{"formula": "Ir2NiPtCu6", "sg": "Pm", "xc": "PBEsol", "mean distance from Ir to its 12 nearest neighbours [Å]": 2.621}
{"formula": "TiIrRh", "sg": "P2/m", "case": "periodic 1/1 multilayer", "xc": "r2SCAN", "mean distance from Ir to its 12 nearest neighbours [Å]": 2.729, "mean distance from Rh to its 12 nearest neighbours [Å]": 2.731}
{"formula": "W2IrPt", "sg": "Pmm2", "case": "periodic 3/3 multilayer", "xc": "r2SCAN", "mean distance from Ir to its 12 nearest neighbours [Å]": 2.769}
{"formula": "TaIr5", "sg": "C2/m", "xc": "r2SCAN", "mean distance from Ir to its 12 nearest neighbours [Å]": 2.750}
{"formula": "TiIr2", "sg": "C2/m", "xc": "r2SCAN", "mean distance from Ir to its 12 nearest neighbours [Å]": 2.737}